First-principles data

Task: estimate the r²SCAN+D4 result for cinnabar HgTe (P3121).
Answer: density 8.66 g/cm³ and energy above competing phases 23 meV/atom
In the lab, HgTe (F-43m) shows a density of 8.08 g/cm³ (single crystal, 298 K).

Task: estimate the r²SCAN result for MnFe2Co3 (P-3m1).
Answer: density 8.27 g/cm³, energy above competing phases -5 meV/atom, cohesive energy 4.68 eV/atom and states at Fermi level 0.15 per eV per atom